1. α-cristobalite SiO₂(101) slab with 4.9 single Si–OH groups per square nanometer of surface, reaction O-H* + InCl3 → O-InCl2* + HCl (first ligand exchange), simulation cell of area 1.63 nm²: RPBE//r2SCAN+rVV10 (remark: not checked against measurements) reactant adsorption energy (negative if bound) -0.50 eV, E_rxn (non-interacting reactants to non-interacting products) 0.47 eV, reaction energy ΔE at the best site sampled, with reactants and products at infinite separation 0.29 eV, energy of reaction with all products still adsorbed, relative to the isolated reactants 0.37 eV, desorption energy of the gaseous byproduct 0.09 eV